Formula, Space group, Method, Calculated minimum vertical band gap [eV]
AlCuF4, P-43m, GW (G0W0 from LDA), 4.210